DFT results

When Al2Cu3Ge in R-3m is calculated with PET-OMat-S (machine-learned potential), the shear modulus (Hill average) is 15.83 GPa, the Young's modulus (Hill average) is 45.08 GPa, the elastic constant C11 is 136.1 GPa, the elastic constant C12 is 82.54 GPa, the elastic constant C13 is 72.49 GPa and the elastic constant C33 is 157.8 GPa.
We ran MACE-MPA-0 (machine-learned potential) on Rb2I2BrCl in Cm (1/1 SL) and found that its formation energy is -1.41 eV per atom.